Calculated properties

* Sc3Zr (space group I4/mmm): r2SCAN lattice parameter a 4.623 Å, lattice parameter c 9.026 Å, mass per unit volume 3.892 g/cc, mean distance to the closest neighbouring atom 3.230 Å, mean interatomic distance between zirconium and its 12 nearest neighbouring atoms 3.243 Å
* LiTaN2 (space group I-42d): PBEsol average volume per atom 13 Å3/atom
* Cu$_{2}$CdTiS$_{4}$ (copper cadmium titanium sulfide) (space group I-42m): r2SCAN electron effective mass m* 0.86 m0
* Ca$_{2}$CO$_{4}$ (space group Pnma): RS-DDH calculated lowest direct bandgap 7.146 eV
* GaAl$_{4}$Sb$_{3}$As$_{2}$ (space group R3m): r2SCAN average volume per atom 27 Å3/atom
* fcc Ir (space group Fm-3m): r2SCAN lattice parameter a 3.844 Å, mass per unit volume 22.48 g/cc, mean distance to the closest neighbouring atom 2.718 Å, minimum distance from Ir to its nearest neighbors 2.718 Å, longest Ir bond length in the first coordination shell 2.718 Å [experimental value: a = 3.83 Å, density 22550 kg/m³ (fcc)]
* Mg$_{2}$SnGeN$_{4}$ (space group Pmn2$_{1}$), uniaxial strain ε = -1.5% along [100]: PBEsol frequency of the lowest Γ-point optical mode (negative values denote imaginary frequencies) 98.85 cm-1, one-third of the trace of the high-frequency dielectric tensor 5.619, directionally averaged long-wavelength refractive index 2.370
* BaCa$_{2}$SeO$_{6}$ (space group R-3), -1% (0001) biaxial strain: PBEsol frequency of the lowest Γ-point optical mode (negative values denote imaginary frequencies) 96.34 cm-1, one-third of the trace of the high-frequency dielectric tensor 3.905, directionally averaged long-wavelength refractive index 1.976, optical anisotropy Δn (n$_{e}$ − n$_{o}$) -0.015